First-principles data

At the r2SCAN meta-GGA level, Cu1 K2 Nb1 Se4 (space group Fddd) shows a formation energy of -1.1 eV per atom. At the r2SCAN+U level, AcScO3 (space group Pnma) (no spin) shows a formation energy of -3.9 eV per atom. According to r2SCAN meta-GGA, Co4 Si11 Y3 (space group P4mm) has a formation energy of -0.5 eV per atom. According to r2SCAN+U, NaMnSbO3 (space group P-1) has a formation energy of -1.7 eV per atom. According to GGA-PBEsol, As1 Ba1 Cs1 P6 (space group P2<sub>1</sub>/m) has a formation energy of -0.4 eV per atom. At the r2SCAN meta-GGA level, Mn2IrPt2Al2 (space group I4/mmm) shows a formation energy of -0.8 eV per atom. At the r2SCAN meta-GGA level, Cr1 H3 K1 (space group Pm-3m) shows a formation energy of -0.2 eV per atom. According to r2SCAN+rVV10, Ne (space group Fm-3m) has a formation energy of -0.1 eV per atom.